tetragonal Bi2O2Se(112) grown on hexagonal WSe2(0001) | r2SCAN+rVV10 with HSE06 band edges | valence-band offset (Bi2O2Se minus WSe2): -0.17 eV
monoclinic Ag2SiS3(001) grown on cubic CdTe(100) | r2SCAN+rVV10 with HSE06 band edges | valence-band offset (Ag2SiS3 minus CdTe): -0.99 eV | conduction-band offset (Ag2SiS3 minus CdTe): 0.22 eV
trigonal La2O3(0001) grown on cubic TlBr(110) | r2SCAN+rVV10 with HSE06 band edges | valence-band offset (La2O3 minus TlBr): -0.77 eV | conduction-band offset (La2O3 minus TlBr): 2.66 eV
cubic GaP(110) grown on tetragonal AlGaAs2(112) [zincblende (110)], fit 2 | r2SCAN+rVV10 with HSE06 band edges (remark: not checked against measurements) | valence-band offset (GaP minus AlGaAs2): -0.30 eV | conduction-band offset (GaP minus AlGaAs2): 0.17 eV
tetragonal HgCdTe2(100) [zincblende (110)] grown on orthorhombic Ag2BaSnS4(001) | r2SCAN+rVV10 with HSE06 band edges | valence-band offset (HgCdTe2 minus Ag2BaSnS4): -0.06 eV | conduction-band offset (HgCdTe2 minus Ag2BaSnS4): -0.95 eV
tetragonal AgInS2(103) grown on tetragonal CuGaSe2(103), fit 3 | r2SCAN+rVV10 (remark: not checked against measurements) | valence-band offset (AgInS2 minus CuGaSe2): -0.70 eV | conduction-band offset (AgInS2 minus CuGaSe2): -0.49 eV
cubic BeTe(110) grown on tetragonal ZnGeAs2(110) | DFT-HSE06 (remark: not checked against measurements) | valence-band offset (BeTe minus ZnGeAs2): -0.26 eV | conduction-band offset (BeTe minus ZnGeAs2): 1.07 eV
orthorhombic CaSnO3(100) grown on cubic Na3OCl(110) | r2SCAN+rVV10 with HSE06 band edges | valence-band offset (CaSnO3 minus Na3OCl): -2.93 eV | conduction-band offset (CaSnO3 minus Na3OCl): -2.38 eV
orthorhombic BaCO3(101) grown on orthorhombic SrBi2Ta2O9(100) | r2SCAN+rVV10 with HSE06 band edges | valence-band offset (BaCO3 minus SrBi2Ta2O9): 0.37 eV | conduction-band offset (BaCO3 minus SrBi2Ta2O9): 2.90 eV
cubic Cs2GeF6(111) grown on InSe(0001) (P63/mmc) | r2SCAN+rVV10 with HSE06 band edges | valence-band offset (Cs2GeF6 minus InSe): -4.06 eV | conduction-band offset (Cs2GeF6 minus InSe): 3.62 eV
tetragonal ZnSnAs2(100) grown on tetragonal InGaP2(001) [zincblende (100)], fit 4 | r2SCAN+rVV10 (remark: not checked against measurements) | valence-band offset (ZnSnAs2 minus InGaP2): 0.45 eV | conduction-band offset (ZnSnAs2 minus InGaP2): -0.65 eV
Fddd Sc2S3(001) on F-43m InP(110) | r2SCAN+rVV10 with HSE06 band edges | valence-band offset (Sc2S3 minus InP): -0.65 eV | conduction-band offset (Sc2S3 minus InP): -0.10 eV